DFT results

According to HSE12s, ZrPdIn5 in P4/mmm has an average DOS within approximately ±0.4 eV of the Fermi level of 0.382 states/eV per atom.
According to r2SCAN+SOC, the (110) face of Ta-Nb-Al compound TaNb2Al in P4/mmm, tetragonal (film thickness 4.8 Å) has a computed bandgap energy of 0.0 eV.